Calculated properties

We ran r²SCAN+rVV10 on polar orthorhombic (Pca21) ZrO2 with N on 1.56% of the anion sites and Cl on 1.56% of the anion sites (stress-free, Zr32O62NCl cell) (remark: not checked against measurements) and found that its mean optical dielectric constant is 5.14. When single Cd atom on S-deficient freestanding monolayer 1T-TiS2, with a closest pair of S atoms removed from the top and bottom surfaces is calculated with HSE06+rVV10 on r²SCAN+rVV10 geometries (remark: not checked against measurements; the empty opening is metastable; assumes that the spin changes freely), the penetration barrier through the sheet from the landing site is 2.05 eV. We ran r²SCAN with half a core hole on an O atom (neighbours Ga at 1.83 Å (which has 5 O), Ga at 1.84 Å (4 O), Zn at 2.11 Å (5 O)) in a-Ga-Zn-O (cation ratio Ga:Zn = 5:1) (sample 3, generated by quenching, no defect introduced, smeared by 1 eV, energy axis anchored to the peak position measured for ZnO) (remark: such values missed their lab check; a learned potential made the glass) and found that its O K-edge absorption threshold (taken at a cross-section of 0.25 Mb) is 532.58 eV, its absorption-weighted mean photon energy ⟨E⟩ at the O K edge from 528 to 548 eV is 538.92 eV and its photon energy at the only peak of the oxygen K-edge X-ray absorption spectrum is 536.4 eV. We ran r²SCAN+rVV10 on Ru(EtCp)2 adsorbed on hydroxylated wurtzite ZnO(0001), with 5.6 bridging OH per nm² (coverage 0.92 per nm², intact) (remark: the slab has an unscreened polarization field) and found that its Q_Bader(adsorbate), net is -0.03 e and its shift in the local vacuum level above the surface upon adsorption is -0.01 eV. We ran HISS on interstitial H in amorphous In-Ge oxide (In:Ge = 5:1) (155-atom sample no. 3, Fermi level at the conduction band minimum, against ½H2) (remark: a learned potential made the glass; the activation energy is too high, to judge by measurements on In-Ga-Zn oxides) and found that its E_form,min + E_mig (long-range), charge +1 is 0.37 eV. We ran r2SCAN meta-GGA on an O atom (bonded to 2 Ga and 2 Zn; 3.16 Å from the defect) at an O vacancy holding one H (charge +1; as H on metal; the missing O was bonded to 1 In, 1 Ga and 2 Zn; nearest metals Zn at 1.9 Å, Zn at 2.0 Å, Ga at 2.4 Å, In at 2.4 Å and Zn at 2.9 Å) in amorphous mixed oxide of indium, gallium and zinc in the atomic proportions 1:3:6 (remark: not checked against measurements; a learned potential made the glass; without the cell's charged background, about 0.2 eV higher per unit of positive charge; with the core hole its sign may differ) and found that its initial-state oxygen 1s core-electron binding energy minus its mean value in the film without defects is 0.54 eV and its initial-state contribution to the O 1s binding energy shift, referenced to the same atom with no defect present is 0.05 eV. When Zn_i at the a-SiO2/a-InGaZnO4 interface (model no. 2) (3.9 Å into the amorphous SiO2 from interface 2, bonded to 3 O at charge +2, unbonded at charge 0) is calculated with HISS (remark: one site in one model; not converged with the cell's size; its depth differs with its charge; the same calculation in HSE06 missed its lab check), the effective correlation energy U_eff at charge state +1 is -0.77 eV. We ran B3LYP-D4/C-PCM on the third intermediate in the aqueous cleavage of the Si-O bond of Si(CH3)(OH)2-OSi(OH)3 (a cluster model of a low-k organosilicate) by HF2⁻ with NH4⁺ (3 further explicit waters, etchant at 1 mol/L, its parts already together, associative path; at this point: adduct) and found that its length of the Si–O bond to the leaving group is 2.007 Å, its Si–F distance to the incoming group is 1.704 Å and its angle between the newly formed bond and the leaving-group bond is 174 deg. We ran r2SCAN meta-GGA on Si on Hf's site next to Sr on Hf's site in HfZrO4 (Pc) (an ordered alloy, in its lowest form at each charge) (remark: not checked against measurements) and found that its Ω_rel for q = -2 with EF at the valence-band maximum is 11.0 Å3, its trace of the relaxation volume tensor for q = -2, EF at the CBM is 6.8 Å3, its change in formation energy per unit tensile biaxial strain in the (001) plane for charge state -2 with the Fermi level at the valence band maximum is -186 meV/% and its linear coefficient of E_f(ε) for uniaxial stress in the [100] direction, ε > 0 in tension, charge state -2, εF at the VBM is -21 meV/%. When Au at the Zr position in monoclinic ZrO2 (P21/c) (q = +2, S = 1/2, approximately C1 symmetry) is calculated with r²SCAN on HSE06 geometries, the spin population summed over all Au atoms is 0.00 electrons, the spin population summed over all O atoms is 1.04 electrons and the spin population summed over all Zr atoms is -0.04 electrons. When the silylation channel of the gas-phase SiH2I2 + SiHCl3 reaction leading to SiHI2SiCl3 + H2 is calculated with ωB97X-D3(BJ), the activation entropy at 298 K and 1 bar relative to the separated reactants on the singlet surface is -159.2 J/(mol K) and the ΔZPVE from the separated reactants to the singlet TS is -5.6 kJ mol⁻¹. When a single He atom inserted into amorphous MoN (in one cell, at the highest saddle of the easiest endless path, with nearby atoms Mo 1.77, N 1.93, Mo 2.24 Å away) is calculated with r2SCAN meta-GGA (remark: a learned potential made the glass; no mode is imaginary here, as the unstable one also moves the host), the He vibrational frequency (frozen host, lowest of three modes) is 148 cm^-1, the rigid-host ν_vib(He) for the middle of the three modes is 594 cm^-1 and the ν_max of the three He modes (host fixed) is 1149 cm^-1. We ran DD-PBE0 on HSE06 geometries on the complex formed by F at the O position and La at the Al position in sapphire (Al2O3) (charge 0, spin 1/2, about C1 symmetry, nucleus: O with 4 Al at 1.86 to 2.07 Å, 2.03 Å from the atom with the most spin) (remark: this charge is never the stable one) and found that its isotropic ¹⁷O HFCC is -104 MHz, its anisotropic ¹⁷O hyperfine coupling constant b (A∥ = a + 2b) is -8.01 MHz, its quadrupolar coupling constant χ of oxygen-17 is 2.66 MHz and its integrated spin magnetization in the atom's Voronoi volume is 0.075 electrons. We ran r²SCAN+rVV10 on the etch step CCl4(g) → CCl3 (on 2 Mg) + Cl (on 2 Mg), where the CCl3 is held only through its Cl, with no bond from its C to the surface (CCl4 breaking its C-Cl bond) on bare MgO(100) (1.41 nm² cell) (remark: a far lower form of the product probably exists; charges from the smooth valence density) and found that its summed Bader partial charge of the atoms supplied by the gas (after reaction, before product desorption) is -0.53 e. We ran rev-vdW-DF2 on the splitting of surface-bound SiH2I2 into surface-bound SiH2I and I on the Ni/Si-terminated (111) face of NiSi already carrying 6.9 adsorbed chlorine atoms per square nanometer (simulation cell of 1.16 nm² in the surface plane) (remark: not checked against measurements; it may split as it lands) and found that its energy of reaction with all species adsorbed separately is -0.34 eV. We ran transition-state theory with Eckart tunneling on r²SCAN-D4//ωB97X-D3(BJ) on the gas-phase formation of InHF2 and SiF(CH3)3 from InF3 and SiH(CH3)3 via ligand exchange (remark: not checked against measurements; overstated, as the saddle lies below the reactants) and found that its log₁₀ of the rate coefficient in cm³ molecule⁻¹ s⁻¹ at 100 °C in the high-pressure limit is -10.1, its log₁₀ of the rate coefficient in cm³ molecule⁻¹ s⁻¹ at 200 °C in the high-pressure limit is -11.0, its log₁₀ of the rate coefficient in cm³ molecule⁻¹ s⁻¹ at 300 °C in the high-pressure limit is -11.5 and its log₁₀ of the rate coefficient in cm³ molecule⁻¹ s⁻¹ at 400 °C in the high-pressure limit is -11.9.